Simulation summary

Calculations on the pathway for C(OH)(CH$_3$) insertion into the H$_3$C-GeH$_3$ bond with CCSD(T) at the basis limit yield an insertion activation energy ΔE‡ of 73.83 kJ/mol, a Δ$_r$E of -236.08 kJ/mol and a S–T gap of the attacking species of 130.64 kJ/mol.
With a tunnelling model on HSE06+SOC, we obtain for Al for Ge in the film (site 3, with 4 Ti, 2 Ge and 1 Si as neighbours) at a contact of amorphous Ti0.50(Si,Ge)0.50 on Si0.5Ge0.5, sample 4 a log10(ρc [Ω·cm²]) of -8.89.
With r²SCAN (VASP, relaxed), we obtain for sample 1 of Si$_{0.5}$Ge$_{0.5}$ contacted by amorphous Ti$_{0.62}$(Si,Ge)0.38 with the Si atom at site 1 of plane 4 (adjacent to 2 Ge and 2 Si) replaced by Ga a segregation energy relative to the bulk of -0.111 eV, a change in electron Schottky barrier height of 0.649 eV and a dopant-induced volume change ΔV of 1.32 Å3.
With r2SCAN, we obtain for a Σ7 (123) boundary in tungsten with carbon occupying interstitial position 1 a grain boundary excess volume of 0.432 Å and a grain boundary specific resistivity of 1.700 fΩ m².
Calculations on Al hopping along O-Si⁴⁺-O at a Si(111)/SiO2 interface, model A (around 6: Si-O-Si 130° and 120°) at +3.0% strain with PET-MAD (a learned potential) yield a formation energy referenced to the atom in crystalline Si of 1.59 eV and a reaction energy ΔE for the diffusion step of 0.338 eV.
Calculations on a Σ3 twist (110) grain boundary in Cu with S for its roomy atom with r²SCAN (our DFT code, on a learned potential's structure, coarse mesh) yield a segregation energy normalized by the number of defects of -0.769 eV.
With PET-MAD (a learned potential), we obtain for a (10$\bar{1}$3) ruthenium grain boundary (form 2) containing carbon impurities in interstitial position 1 and on the spacious lattice site a segregation energy normalized by the number of defects of 0.339 eV and a grain boundary excess volume of 0.860 Å.
Calculations on B diffusion via Si⁰–Sn–O (substitutional Sn on the Si²⁺ site) at the SiO$_2$/Si(001) interface (model A, entry 32, d(Si–Si) = 2.36 Å, ∠Si–O–Si = 142°) with PET-MAD (a learned potential) yield a formation energy referenced to the atom in crystalline Si of 2.61 eV and a reaction energy ΔE for the diffusion step of -0.759 eV.
Calculations on a (10-13) grain boundary in Ru with S in hole 1 and S in hole 3 with r2SCAN yield a segregation energy normalized by the number of defects of -1.67 eV, a grain boundary formation energy of -1.61 J m⁻², a grain boundary excess volume of 1.25 Å and a grain boundary specific resistivity of 0.7081 fΩ m².
Calculations on O$_2$ on Ru(0001) precovered with 1/2 ML O with r²SCAN (our DFT code) yield an E$_{act}$ (O$_2$ diss.) of 0.00 eV, an O$_2$ adsorption energy (dissociative) of -3.83 eV and a WF before O$_2$ adsorption of 5.82 eV.
Calculations on Ru (10$\bar{1}$1) GB with C_i (site 1) + S_i (site 2) with PET-MAD (a learned potential) yield a segregation energy normalized by the number of defects of -0.353 eV, a grain boundary formation energy of -0.46 J m⁻² and a grain boundary excess volume of 1.97 Å.
Calculations on a-Y$_{0.33}$Si$_{0.67}$/Si interface model 4 with As_Si in plane 1 (site 1, 4 Si in the first shell) with r²SCAN (VASP, relaxed, force limit: 0.01) yield a segregation energy relative to the bulk of -0.575 eV, a change in electron Schottky barrier height of -0.265 eV and a dopant-induced volume change ΔV of 5.52 Å3.
Calculations on S for Si in the film (site 3, with 7 Ti and 1 Si as neighbours) at a contact of amorphous Ti0.50Si0.50 on Si, sample 7 with PET-MAD (a learned potential, unrelaxed) yield a segregation energy relative to the bulk of -1.80 eV.
Calculations on chemisorbed oxygen on Be(0001) with RPA (VASP) yield a differential O adsorption energy from 1/2 to 1 ML of -1.39 eV.
Calculations on Cs hop along O–Al–O (Al for Si⁴⁺, a-SiO$_2$, model A, around site 79, θ(Si–O–Si) = 137°, 138°) with HSE06 yield a formation energy referenced to the atom in crystalline Si of -12.0 eV and a reaction energy ΔE for the diffusion step of 0.221 eV.